Calculated properties

We ran r2SCAN on Cs2AgZn2F7 in I4/mmm, No. 139 and found that its VB1–VB2 splitting is 0.00 eV.

When NaLa(SeO3)2 in P21/c is calculated with r2SCAN, the hole eff. mass (22° from [101]) is 1.2 m_0, the effective mass of holes in the b direction is 4.0 m_0 and the hole eff. mass (17° from [10−1]) is 33 m_0.

When SrPdAl3 in Cmcm, No. 63 is calculated with r2SCAN, the Pd 4d electron count per atom (filled states) is 9.4, the EF-referenced center of mass of the occupied Pd 4d partial DOS is -3.50 eV, the Al 3p electron count per atom (filled states) is 2.3 and the EF-referenced center of mass of the occupied Al 3p partial DOS is -2.63 eV.

When C7H7IO2 in P21 is calculated with r²SCAN+rVV10 shifted to the HSE06 gap, the 589 nm refractive index for polarization 29° off the c-axis is 1.77, the refractive index at 589 nm for light polarized at 41° to a is 1.87 and the b-axis refractive index at 589 nm is 2.05.

We ran r2SCAN on PdTiF6 in R-3, No. 148 and found that its calculated energy band gap is 2.32 eV.

When NiPu2O8 in C2/m, No. 12 is calculated with r2SCAN, the effective DOS Nv (T = 300 K) is 5.8e+19 cm^-3, the VB1–VB2 splitting in the spin channel of the VBM is 0.28 eV and the energy distance to the opposite-spin VBM is 0.23 eV.

When BaAgNbS4 in P21/m is calculated with r²SCAN+rVV10, the atomic volume is 25.6 Å³ per atom.

We ran r2SCAN on GdZr2F11 in Ibam and found that its atomic volume is 14.9 Å³ per atom.

When La16Co5Ir3 in Cm, No. 8 is calculated with r2SCAN, the nearest-neighbour bond length d(La–Co) is 2.59 Å and the nearest-neighbour bond length d(La–Ir) is 2.84 Å.

When Sr5Ag2Bi5 in C2/m, No. 12 is calculated with r²SCAN+rVV10, the orbital-resolved DOS at EF for Sr 4d (eV⁻¹ per Sr atom) is 0.24, the orbital-resolved DOS at EF for Ag 4d (eV⁻¹ per Ag atom) is 0.036, the orbital-resolved DOS at EF for Bi 6s (eV⁻¹ per Bi atom) is 0.012 and the orbital-resolved DOS at EF for Bi 6p (eV⁻¹ per Bi atom) is 0.51.

When Cr3O8 in C2/m is calculated with r²SCAN+U+rVV10, the pressure coefficient of the band gap dE_g/dP is -14.3 meV/GPa, the calculated ∂Eg/∂(ln V) is 0.37 eV, the calculated derivative of the smallest direct gap with respect to ln V is 0.24 eV, the relative change in magnetic moment per unit volumetric strain, (dM/M)/(dV/V) is 0.02 and the bulk modulus −V(∂P/∂V) is 25.7 GPa.

We ran r2SCAN on HfZn3Ga3 in R-3m, No. 166 and found that its elastic constant C11 is 188 GPa, its elastic constant C12 is 59.6 GPa, its elastic constant C13 is 37.9 GPa, its elastic constant C33 is 155 GPa, its elastic constant C44 is 38.4 GPa and its elastic constant C14 is 11.3 GPa.